Simulation summary

| crystal | functional | result |
|---|---|---|
| F-43m CdSe(110) on I-43d Th3P4(110) | r2SCAN+rVV10 with HSE06 band edges | valence band step from Th₃P₄ to CdSe -1.02 eV; conduction band step from Th₃P₄ to CdSe -0.174 eV |
| MAX-phase Zr₂InN (101̄0)/tetragonal Ba₂OTe (001) junction | r2SCAN+rVV10 | shortest film–substrate distance 3.08 Å; interface dipole potential step ΔV 1.78 eV |